a-HfO$_{2}$ (6.7 F/nm²), N atom (bonded to H and 2 Si, and to Hf of the surface) of intact adsorbed SiMe3(NHSiMe3), adsorbed at a surface density of 0.84 × 10¹⁴ per cm² by HSE06 ΔSCF on r²SCAN+rVV10 geometries (remark: its lab check passed, but had no case like this; one small patch, and a learned potential made the glass; the surface is metastable, as it has a lower form) → core-level N 1s binding energy (from the vacuum level of the adsorbate-free surface, calibrated to one measured line) 404.11 eV
α-quartz SiO$_{2}$(0001) carrying 9.7 geminal silanols per nm² of surface, reaction O-H* + InMe3 → O-InMe2* + CH4 (first ligand exchange), A = 1.44 nm² per surface cell by r²SCAN+rVV10 → Bader charge of the reacting H atom at the transition state 0.54 e, Bader charge of the reacting In atom at the transition state 1.35 e, Bader charge of the reacting C atom at the transition state -0.46 e
additional Ar atom in a-TiSi, one amorphous cell, energetically most favourable site, Ti 2.50 Å, Ti 2.67 Å, Si 3.13 Å nearby, zero-point energy excluded by PBEsol on rescaled r²SCAN geometries (remark: not checked against measurements; a site's energy may be too low, if the glass itself settled; a most stable site has a host atom moved to another place, and a lower one may have been missed; a learned potential made the glass) → solution energy at the most stable site (per atom, from Ar gas) 4.66 eV
H diffusion along the coincident-site Mo(110)/TaN(0001) heterointerface (Ta-terminated, WC-type TaN), periodic interface cell with 15:14 surface cells, 0.4° between the lattices, TaN strain 1.4% × -0.7% by r2SCAN (remark: this method missed its lab check; an idealized interface) → segregation energy from its most stable site in bulk Mo (negative if bound) -0.83 eV
N$_{2}$H$_{4}$* → NH$_{2}$NH* + H* on EtCp-precovered Rh(211) (1.7 EtCp/nm²), in-plane cell area 1.78 nm² by harmonic transition-state theory on optB88-vdW//rev-vdW-DF2 (remark: the same calculation in rev-vdW-DF2 missed its lab check on clean surfaces' barriers) → log10 of the forward rate constant in s⁻¹ (200 °C) 7.7, log10 of the forward rate constant in s⁻¹ (300 °C) 8.7, log10 of the forward rate constant in s⁻¹ (400 °C) 9.4, log10 of the backward rate constant in s⁻¹ (300 °C, per site at unit coverages) 4.0
initially bare β-Si$_{3}$N$_{4}$(10-10) surface after substitution of 3 Br for each of 4.5 N atoms per nm², reaction N(surface) + 3 HBr(g) → 3 Br(surface) + NH3(g), surface area of 1.32 nm² per cell by RPBE//r²SCAN+rVV10 (remark: not checked against measurements; a rebuilt layer, which a real surface needn't reach) → mean reaction energy (from zero up to this coverage) -3.04 eV, mean reaction energy (from 3.0 per nm² up to this coverage) -2.10 eV
gaseous WO2(OMe)2, name: dimethoxodioxotungsten by G0W0@ωB97X-D3(BJ)//ωB97X-D3(BJ) (remark: not checked against measurements) → binding energy of occupied level 1 (counted from the highest, with levels of like energy grouped) 10.9 eV, binding energy of occupied level 2 (counted from the highest, with levels of like energy grouped) 11.3 eV, binding energy of occupied level 3 (counted from the highest, with levels of like energy grouped) 11.6 eV, binding energy of occupied level 4 (counted from the highest, with levels of like energy grouped) 11.9 eV, binding energy of occupied level 5 (counted from the highest, with levels of like energy grouped) 12.4 eV, binding energy of occupied level 6 (counted from the highest, with levels of like energy grouped) 13.4 eV
RhSi in Pnma, point defect $\mathrm{Ag_{Si}}$, Δμ$_{i}$ ≤ 0 and vacancy E$_{f}$ ≥ 0 as the only bounds on the rich limits, no limits from other compounds by r2SCAN (remark: not checked against measurements) → solution energy (Rh-rich, Ag from bulk Ag) 1.78 eV, solution energy (Si-rich, Ag from bulk Ag) 3.48 eV
adatom of fluorine on the (110)-oriented copper surface, 1.8 × 10¹⁴ F atoms/cm², lowest-energy position by BEEF-vdW on rescaled rev-vdW-DF2 geometries (remark: the same calculation in rev-vdW-DF2 missed its lab check on pure metals; has an imaginary mode, so a lower structure may lie near) → adsorption energy (F taken from gaseous HF minus ½ H2, negative if exothermic) -0.55 eV
F-43m phase of BP with C-for-B substitution at 3.12% of the B positions (doping level 1.3×10²¹ cm⁻³), non-SOC calculation, ordered array of neutral impurities, host at its undoped r2SCAN lattice constants by LAK on r²SCAN geometries (remark: not checked against measurements) → shift of the valence band edge on doping (aligned at the host's cores) -0.078 eV, spectral weight kept by the valence band edge 98 %, share of the valence band edge on C 1.1 %, shift of the conduction band edge on doping (aligned at the host's cores) -0.130 eV, spectral weight kept by the conduction band edge 93 %, share of the conduction band edge on C 4.2 %
amorphous gallium zinc oxide with an atomic Ga:Zn ratio of 2:1, Ga atom (bonded to 5 O; to 4 O without the defect; 3.66 Å from the defect) at interstitial H (charge -1; as H on metal; nearest metals Ga at 1.6 Å, Zn at 2.5 Å, Zn at 3.0 Å, Zn at 3.1 Å and Zn at 3.2 Å) by r2SCAN (remark: such values missed their lab check; a learned potential made the glass; usually not the lowest form at this charge) → quadrupole coupling C_Q of ⁷¹Ga 7.1 MHz, field-gradient asymmetry η 0.77
MoO$_{2}$Cl$_{2}$* dissociation to MoO$_{2}$Cl* + Cl* on Al/Mo(110) with 14.3 Al atoms/nm², in-plane cell area 1.12 nm² by harmonic transition-state theory on r²SCAN+rVV10//rev-vdW-DF2 (remark: the same calculation in rev-vdW-DF2 missed its lab check on clean surfaces' barriers; it may split as it lands; may be too fast, as any rise to the separated fragments isn't counted) → log10 of the forward rate constant in s⁻¹ (200 °C) 4.8, log10 of the forward rate constant in s⁻¹ (300 °C) 6.2, log10 of the forward rate constant in s⁻¹ (400 °C) 7.2
Al$_{7}$BN$_{8}$ in Cm, point defect $\mathrm{Pd_{B}}$, ordered alloy by DD-RSH-CAM (remark: less sure for a partly filled d or f shell) → transition level above valence band (+1/0) 1.22 eV, transition level below conduction band (+1/0) 4.67 eV, transition level above valence band (0/-1) 2.26 eV, transition level below conduction band (0/-1) 3.63 eV, transition level above valence band (-1/-2) 3.35 eV, transition level below conduction band (-1/-2) 2.55 eV
GaN, nearest-neighbor $\mathrm{Sc_{Ga}}$–$\mathrm{Ca_{Ga}}$ pair, charge 0, spin 1/2, about C1 symmetry, nucleus: N with 4 Ga at 1.92 to 1.96 Å, 2.88 Å from the atom with the most spin by HSE06 → isotropic ¹⁴N hyperfine coupling a 4.00 MHz, axial ¹⁴N hyperfine coupling b (A∥ = a + 2b) 3.39 MHz, quadrupole coupling eQVzz/h of ¹⁴N 0.23 MHz, field-gradient asymmetry η 0.56, net spin on the atom (in its Voronoi cell) 0.060 electrons, net s spin on the atom (in its PAW sphere) 0.002 electrons
MoP in P-6m2, dissolved Ge, Δμ$_{i}$ ≤ 0 and vacancy E$_{f}$ ≥ 0 as the only bounds on the rich limits, no limits from other compounds by RPBE on r²SCAN geometries (remark: the same calculation in r2SCAN missed its lab check) → equilibrium activation energy of diffusion by P vacancies, from its most stable site (Mo-rich) 3.33 eV, equilibrium activation energy of diffusion by P vacancies, from its most stable site (P-rich) 4.58 eV
amorphous indium gallium oxide with an atomic In:Ga ratio of 1:2, Ga atom (neighbours O at 1.83, 1.83 and 1.84 Å; H at 1.60 Å; nearest metal Ga at 3.10 Å; 1.6 Å from the defect) at an O vacancy holding one H (charge +1; as H on metal; the missing O was bonded to 1 In and 2 Ga; nearest metals Ga at 1.7 Å, In at 2.0 Å, Ga at 2.6 Å, Ga at 3.3 Å and In at 3.4 Å) by HSE06 ΔSCF on r²SCAN geometries (remark: not checked against measurements; a learned potential made the glass; without the cell's charged background, about 0.2 eV higher per unit of positive charge) → core-level Ga 2p binding-energy shift (relative to its element's mean in the defect-free film) 0.10 eV